compound & case & functional & remark & Bader charge of Mo (ground state) [e] & Bader charge of Mo (with the core hole, counting its charge) [e] \\
\hline
0.5 ML O(3-fold hollow)/Mo(110)-(2×1) & surface Mo atom (bonded to H, 2 O and 10 Mo; 1.1 Å below the adsorbate-free surface's top heavy atom) beside reacted SiH4 (split into SiH3 (on O) and H (on Mo)), coverage 0.89 × 10¹⁴ cm⁻² & r²SCAN on r²SCAN+rVV10 geometries & other products may be lower & 0.60 & 0.15 \\